Calculated properties

1. orthorhombic CdMgTe2 (#26), interstitial cadmium: r2SCAN+rVV10 with HSE06 band edges (remark: further charges may be stable) unpaired-electron count n_unp at a net charge of +2 0.00, unpaired-electron count n_unp at a net charge of +1 1, unpaired-electron count n_unp at a net charge of 0 0.00
2. Ag2Cd3P10 (R3m), Ge on P's site, site 3a at 0 0 0.53: r2SCAN with HSE06 band edges unpaired-electron count n_unp at a net charge of 0 1, unpaired-electron count n_unp at a net charge of -1 0.00
3. hexagonal In2AuAgO4 (#187), gold vacancy: r2SCAN with HSE06 band edges unpaired-electron count n_unp at a net charge of 0 1, unpaired-electron count n_unp at a net charge of -1 0.00
4. tetragonal MoLa2O6 (#142), zirconium-on-lanthanum substitution: r2SCAN with HSE06 band edges (remark: further charges may be stable) unpaired-electron count n_unp at a net charge of +1 0.00, unpaired-electron count n_unp at a net charge of 0 1
5. monoclinic TiHfO4 (#13), interstitial titanium: r2SCAN with HSE06 band edges (remark: further charges may be stable) unpaired-electron count n_unp at a net charge of +4 0.00, unpaired-electron count n_unp at a net charge of +3 1, unpaired-electron count n_unp at a net charge of +2 2, unpaired-electron count n_unp at a net charge of +1 1, unpaired-electron count n_unp at a net charge of 0 0.00
6. tetragonal InAgSe2, antisite indium on the selenium sublattice: r2SCAN+rVV10 with HSE06 band edges unpaired-electron count n_unp at a net charge of +2 1, unpaired-electron count n_unp at a net charge of +1 0.00, unpaired-electron count n_unp at a net charge of 0 1
7. chalcopyrite GaCuTe2, gallium vacancy: r2SCAN+rVV10 with HSE06 band edges (remark: further charges may be stable) unpaired-electron count n_unp at a net charge of -1 0.00, unpaired-electron count n_unp at a net charge of -2 1, unpaired-electron count n_unp at a net charge of -3 0.00
8. tetragonal Co5Ta4As5 (#82), tantalum vacancy: r2SCAN with HSE06 band edges unpaired-electron count n_unp at a net charge of -1 4, unpaired-electron count n_unp at a net charge of -2 3, unpaired-electron count n_unp at a net charge of -3 2
9. Sr2TiO(PO4)2 (Cc), Ti on Sr's site, site 4a at 0 0.38 0.5: r2SCAN with HSE06 band edges (remark: further charges may be stable) unpaired-electron count n_unp at a net charge of +2 0.00, unpaired-electron count n_unp at a net charge of +1 1, unpaired-electron count n_unp at a net charge of 0 2
10. alpha-AlLiSi2O6, boron-on-silicon substitution: r2SCAN with HSE06 band edges (remark: further charges may be stable) unpaired-electron count n_unp at a net charge of +2 1, unpaired-electron count n_unp at a net charge of 0 1, unpaired-electron count n_unp at a net charge of -1 0.00
11. Ba4In2Te2Se5 (P4/mbm), Se on Te's site: r2SCAN+rVV10 with HSE06 band edges (remark: further charges may be stable) unpaired-electron count n_unp at a net charge of +1 1, unpaired-electron count n_unp at a net charge of 0 0.00
12. beta-V2Mg2O7, antisite magnesium on the vanadium sublattice, lattice site 2i, frac. coords [0.36, 0.29, 0.86]: r2SCAN with HSE06 band edges unpaired-electron count n_unp at a net charge of +1 0.00, unpaired-electron count n_unp at a net charge of 0 1, unpaired-electron count n_unp at a net charge of -1 0.00, unpaired-electron count n_unp at a net charge of -2 1, unpaired-electron count n_unp at a net charge of -3 0.00
13. monoclinic V3AlO9 (#15), silicon-on-aluminum substitution: r2SCAN with HSE06 band edges (remark: further charges may be stable) unpaired-electron count n_unp at a net charge of +1 0.00, unpaired-electron count n_unp at a net charge of 0 1
14. triclinic MgCaP2O7 (#2), nitrogen-on-oxygen substitution, lattice site 2i, frac. coords [0.22, 0.89, 0.02]: r2SCAN with HSE06 band edges unpaired-electron count n_unp at a net charge of +1 0.00, unpaired-electron count n_unp at a net charge of 0 1, unpaired-electron count n_unp at a net charge of -1 0.00
15. orthorhombic Cd2MgS3 (#44), magnesium vacancy: r2SCAN with HSE06 band edges (remark: further charges may be stable) unpaired-electron count n_unp at a net charge of +4 0.00, unpaired-electron count n_unp at a net charge of +2 0.00, unpaired-electron count n_unp at a net charge of -1 1, unpaired-electron count n_unp at a net charge of -2 0.00
16. diamond cubic Si (Fd-3m), interstitial Fe: r2SCAN with HSE06 band edges unpaired-electron count n_unp at a net charge of +1 3, unpaired-electron count n_unp at a net charge of 0 2